RPBE//r²SCAN+rVV10 predicts that the etch reaction CoCl2(s) + CH4(g) → CoCl(CH3)(g) + HCl(g) of CoCl2(s) in R-3m (remark: only r2SCAN+rVV10 has a lab check's verdict) has an overall ΔE per removed atom of 2.63 eV.

PBE0-D3(BJ)//ωB97X-D3(BJ) gives the gas-phase dissociative ionization e⁻ + MoOCl(OMe) → MoCl(OMe) + O⁺ + 2 e⁻ (remark: not checked against measurements) a thermochemical onset at 0 K of 20.33 eV.

r²SCAN+rVV10//rev-vdW-DF2 predicts that the reaction SiClF2* → SiClF* + F* on Ni/Si-terminated NiSi(010) (axes b < a < c) (remark: not checked against measurements) has a reaction energy for separately adsorbed reactants and products of -0.67 eV.

r²SCAN+rVV10 predicts that polar orthorhombic (Pca21) ZrO2 with Y on 6.25% of the cation sites and compensating vacancies on 1.56% of the O sites ((111) film at +2% biaxial strain, one quasi-random Zr30Y2O63 cell, uniform polarization reversal with oxygen crossing the cation planes, through Pbcm) (remark: this method missed its lab check; real films switch at far lower fields) has an intrinsic switching field from the maximum slope of the energy path, forward of 16.6 MV/cm and an intrinsic switching field from the maximum slope of the energy path, backward of 15.5 MV/cm.

r²SCAN + Landauer transport gives the Σ9 (114)[1-10] symmetric tilt grain boundary in rock-salt TiC (remark: this method missed its lab check on pure metals' clean boundaries) an areal resistance of 7.54 fΩ m², a ⟨R⟩, average electron reflection probability of 70.5 % and a Landauer–Büttiker conductance per unit area of 0.09355 ×10¹⁵ S/m².

transition-state theory on PBE0-D3(BJ) predicts that the gas-phase reaction Ti(NiPr2)4 → Ti(NHiPr)(NiPr2)3 + propene (remark: not checked against measurements) has a log10 of the first-order rate coefficient at the high-pressure limit, in s⁻¹, at 200 °C of -16.7, a log10 of the first-order rate coefficient at the high-pressure limit, in s⁻¹, at 300 °C of -11.4 and a log10 of the first-order rate coefficient at the high-pressure limit, in s⁻¹, at 400 °C of -7.6.

LDA + Landauer transport gives the face-centred cubic Rh(111) contact with a 6-atomic-layer rocksalt-structure TiN(001) interlayer (listed from the bottom up, matched at 16:11:16 surface cells, strained by up to 1.6%, each crystal's close-packed rows turned from the last one's by 4° then 4°, the two leads twinned) (remark: the same calculation in r2SCAN missed its lab check on sharp joins of pure metals; an idealized interface; its magnetic state is unsure) a specific resistance of the spin-up channel of 7.60 fΩ m² and a RA_↓ of 7.60 fΩ m².

optB88-vdW//rev-vdW-DF2 predicts that bond scission in AlI3* forming AlI2* + I* on Al-terminated θ-CuAl2(001) after preadsorption of 21.9 Cu atoms nm⁻² (1.46 nm² cell) (remark: the same calculation in rev-vdW-DF2 missed its lab check on clean surfaces' barriers; the layer has a lower arrangement that the search missed; the surface itself rearranges; the layer rearranges into a lower form than its reference; the layer is metastable; no saddle was found on the path; a reactant or product has no intact minimum; the clean surface's value is doubtful; further bonds break past the saddle) has a highest energy along the proposed pathway minus the clean-surface value, both relative to the gas phase of -0.09 eV.

r²SCAN-D4//ωB97X-D3(BJ) gives gaseous SiS2 (name: silicon disulfide) (remark: not checked against measurements) an E(neutral) − E(anion) with both at the neutral equilibrium geometry of 0.68 eV, an EA_ad of 1.92 eV and a negative-ion vertical detachment energy of 2.72 eV.

HSE06 band edges on the r²SCAN+rVV10 line-up gives the short-circuited ZrN(111)/wz-GaN(0001)/ZrN(111) heterostructure with each electrode terminated by its N plane (8 cation planes thick, rock-salt ZrN strained to fit the film, abrupt single-domain model) (remark: this method missed its lab check; carriers spilled into the film in r2SCAN+rVV10, so barriers and fields reflect a pinned band edge, not the interface; in GaN, electron barriers came out too high and hole barriers too low) a φBn at the interface where P points from the electrode into the film of -0.15 eV, an electron barrier Φe at the interface with positive bound polarization charge of 1.02 eV, a hole Schottky barrier height with polarization pointing away from the interface of 3.39 eV and a hole barrier Φh at the interface with positive bound polarization charge of 2.23 eV.

r²SCAN + Boltzmann transport with a constant mean free path gives CeCo4B4-type LuRh4B4 (r2SCAN structure) (remark: this method missed its lab check) an effective carrier density derived from the magnitude of the averaged Hall coefficient at 295 K of 5.02 ×10²² cm⁻³ and a Hall mobility at 295 K normalized to a 1 nm mean free path of 0.909 cm² V⁻¹ s⁻¹.

GGA-PBEsol predicts that Be-substituted rocksalt MgO (1 Be_Mg per 16-f.u. cell) ((111) film at -2% biaxial strain, space group Cm, pseudocubic axes a ≤ b ≤ c, single domain at 0 K and fixed strain) (remark: not checked against measurements; r2SCAN+rVV10 missed a lab check of how strain shifts anatase's soft mode; r2SCAN+rVV10 misses the rise in permittivity seen in real (Be,Mg)O films) has a field-induced polarization perpendicular to the film at 1 MV/cm, for the softer field polarity of 0.85 μC/cm² and a stored energy density U (E = 1 MV/cm, out of plane, softer polarity) of 0.43 J/cm³.